Compound; Theory; Remark; Result
junction between β-AlIn0.25Ga0.75O3 and β-Al0.75Ga1.25O3, (001) orientation, at the in-plane lattice constant of β-Ga2O3; a dielectric-dependent hybrid with spin–orbit coupling; this method failed a lab check: barrier for holes; VBO (β-AlIn0.25Ga0.75O3 − β-Al0.75Ga1.25O3) -0.096 eV
junction between KNbO3 and SrHfO3, (001) orientation, at the in-plane lattice constant of KNbO3; a dielectric-dependent hybrid with spin–orbit coupling; -; "VBO (KNbO3 − SrHfO3) 0.375 eV; computed energy gap of KNbO3 2.889 eV; computed energy gap of SrHfO3 6.318 eV"